First-principles data

[HISS] Sc5CNCl7 (P1), near configuration (remark: doubtful: it includes the strain energy of another functional's geometry): pair binding energy (negative = bound) = 0.115 eV